r2SCAN+rVV10 gives La3Ni2N3SbP (Cmcm) (remark: doubtful: it includes the strain energy of another functional's geometry) an energy of mixing ΔE_mix (reference states: La₃Ni₂N₃P₂ and La₃Ni₂N₃Sb₂, both in space group I4/mmm) of 14.45 meV per atom.